First-principles data

formula, space group, system, functional, remark, result, expt.
TiIr2Sn, I4/mmm, -, hybrid DFT (HSE06), -, atomic volume 15.6 A^3/atom, -
Mg6NPSb2, Fm-3m, -, DFT-PBEsol, doubtful, average electronic part of the relative permittivity 15.68; polarization-averaged long-wavelength refractive index 3.960, -
Be2C3, Pnnm, -, DFT (r2SCAN), -, conduction-band effective mass 0.35 mₑ, -
Ti5Ga, Cmmm, +2% uniaxial strain along [001], SevenNet-0 (machine-learned potential), doubtful: it relaxed to a cell whose proportions differ from the given one's by over 8%, elastic strain energy 0.571 meV per atom; uniaxial normal stress (compression negative) 0.536 GPa, -
RuTe5, Cmmm, under 1.5 GPa pressure, r²SCAN-L, -, computed energy band gap 0.00 eV, -
Bi3In6Te2Se, C2/m, -, PET-MAD-S 1.6 (machine-learned potential), -, atomic volume 29.5 A^3/atom, -
quartz-type germanium(IV) oxide, -, -, M06, -, computed smallest direct gap 5.887 eV, "band gap 6.6 eV (hexagonal, quartz type)"
W2Ta, Cmmm, -, WC, -, density of electronic states g(E) within roughly 0.2 eV on either side of the Fermi level 0.432 states/eV per atom, -
PdPbF6, R-3, +2% biaxial strain in the (0001) plane, DFT-PBEsol, -, lowest optical-branch frequency at the BZ center (negative for an imaginary mode) 81.15 cm⁻¹; average electronic part of the relative permittivity 3.971; polarization-averaged long-wavelength refractive index 1.993, -
Co3MoTi4, P4/mmm, -, PET-OMat-S (machine-learned potential), -, formation enthalpy -0.32 eV/atom, -
YCuOSe, P4/nmm, -, DFT (r2SCAN), -, conduction-band effective mass 0.27 mₑ, -
ScRhZn2Cd2, Imm2, -, DFT (r2SCAN), doubtful: the gap is so narrow that the bands may be inverted, hole effective mass (harmonic mean over directions) 0.146 mₑ, -
elemental rhodium, P63/mmc, (0001) plane strained biaxially by -2%, PBEsol+DMFT, -, max. long-lived d moment (PM state) 0.137 μB; largest unscreened (instantaneous) d-shell local moment 1.324 μB; mass enhancement m*/m 1.221, -
Ni2Si3, P63/mmc, -, AM05, -, lowest optical-branch frequency at the BZ center (negative for an imaginary mode) 104.5 cm⁻¹, -
In2Ni4Ir2BC, I4/mmm, -, DFT (LDA), -, density of electronic states g(E) within roughly 0.4 eV on either side of the Fermi level 0.504 states/eV per atom; energy relative to the composition-weighted average of IrNi2InB and IrNi2InC in their P4/mmm forms -0.623 meV per atom, -
EuMg2As2, P-3m1, "under biaxial strain of -1.5% in the (0001) plane, other dimensions fixed", DFT (r2SCAN), -, computed energy band gap 0.00 eV, -
Au8WTa, Cmmm, -, DFT-PBEsol, -, lowest optical-branch frequency at the BZ center (negative for an imaginary mode) 47.33 cm⁻¹, -
CoFeMoSi, F-43m, -, DFT (r2SCAN), -, mass density 8.265 g/cm³; ⟨d_NN⟩ 2.498 Å; cell length a 5.768 Å; mean distance d_avg of the 8 nearest atoms from the Mo site 2.498 Å, -
Pt5TiP, P4/mmm, "+1.5% shear, axes [110] and [001]", DFT (r2SCAN), without LO-TO splitting, maximum zone-center phonon frequency (no LO-TO splitting) 347 cm⁻¹, -
BaTeSe2, P4mm, +1% biaxial strain in the (001) plane, hybrid DFT (HSE06), "doubtful: the k-mesh, or the interpolation on it, may be too coarse", density of electronic states g(E) within roughly 0.2 eV on either side of the Fermi level 0.165 states/eV per atom, -
titanium(IV) carbide, P6/mmm, -, DFT (r2SCAN), -, ρ × λ parallel to the c axis 12.39 10⁻¹⁶ Ω m², -
Ga2AgLiSe4, I-4, -, N12, -, polycrystalline longitudinal sound velocity 3.778 km s⁻¹; transverse wave speed c_T in a polycrystalline solid 1.961 km s⁻¹; Debye temperature Θ_D from the average sound velocity 227.1 K, -
Cd4As3P5, P2, -, GLLB-SC, doubtful, hole effective mass (harmonic mean over directions) 0.700 mₑ, -
AlGa2Te3, C2/m, uniaxial strain ε = +1.2% along [010], rVV10, -, elastic strain energy 0.741 meV per atom; uniaxial normal stress (compression negative) 0.619 GPa, -